| Crystal | Case | Theory | Remark | Result |
|---|---|---|---|---|
| amorphous-phase In2O3 | reaction In-O + H2S → In-SH + H-O of one molecule with one In-O bond, for one representative 2.14 Å In–O bond, attacked In coordinated by 6 O, leaving O by 3 In, at 100° and 118° to the breaking bond | PBE0-D3(BJ) on r²SCAN+rVV10 geometries | a learned potential made the glass; the molecule falls apart with no barrier; the attacked bond doesn't fully break | calculated HOMO–LUMO gap of the product cell at Γ 2.38 eV |
| amorphous-phase GeSe | reaction Ge-Se + NH3 → Ge-NH2 + H-Se of one molecule with one Ge-Se bond, single reaction site picked for a low TS: breaking bond 2.5 Å, first shell of attacked Ge 2 Se, first shell of leaving Se 2 Ge, angle at leaving atom 93° | r²SCAN+rVV10 | a learned potential made the glass | calculated E_g (Γ point, unreacted cell without the molecule) 0.90 eV; calculated Γ–Γ gap of the periodic cell at the reactant-complex geometry 0.87 eV |
| amorphous-phase InGaZnO4 | reaction Zn-O + CH3OH → Zn-OCH3 + H-O of one molecule with one Zn-O bond, one reaction site selected for a low transition state, bond length 2.05 Å, 4 O on the attacked Zn, 2 Ga and 2 Zn on the leaving O, angles to that bond at O of 99°, 113° and 126° | r²SCAN+rVV10 | a learned potential made the glass | calculated E_g (Γ point, unreacted cell without the molecule) 1.43 eV |
| amorphous-phase Al3O3N | reaction Al-O + HBr → Al-Br + H-O of one molecule with one Al-O bond, attack on Al bonded to 2 O and 2 N, at one 1.74 Å bond chosen for a low-energy TS, the leaving O linking 3 Al with angles of 90° and 124° to that bond | PBE0-D3(BJ) on r²SCAN+rVV10 geometries | a learned potential made the glass | calculated E_g (Γ point, unreacted cell without the molecule) 5.35 eV |
| amorphous HfAl2O5 | reaction Hf-O + HCl → Hf-Cl + H-O of one molecule with one Hf-O bond, at one 2.11 Å bond picked as typical, with the attacked Hf bonded to 7 O, and the leaving O to 2 Al and 1 Hf at angles of 100° and 101° to the bond | r²SCAN+rVV10 | a learned potential made the glass; the molecule falls apart with no barrier; the attacked bond doesn't fully break | calculated HOMO–LUMO gap of the product cell at Γ 4.31 eV |
| amorphous-phase As2Se3 | reaction As-Se + HCl → As-Cl + H-Se of one molecule with one As-Se bond, single site chosen for a low-energy TS and product: bond length 2.43 Å, As under attack bound to 3 Se, departing Se bound to 2 As with a bond angle of 88° | PBE0-D3(BJ) on r²SCAN+rVV10 geometries | a learned potential made the glass; the highest of 2 saddles; a higher saddle may lie on the way | calculated supercell bandgap at the Γ point in the transition state 2.48 eV |